Calculated properties

| compound | symmetry | method | cell volume per atom [Å³/atom] |
|---|---|---|---|
| rhombohedral Li2ThC3N6 | R32 | GGA-PBEsol | 12.7 |